Computed values

We ran HSE06 on C54 titanium disilicide (under uniaxial strain of +1.2% in the [100] direction) (remark: without LO-TO splitting) and found that its highest-frequency Γ mode without LO–TO splitting is 447 cm⁻¹.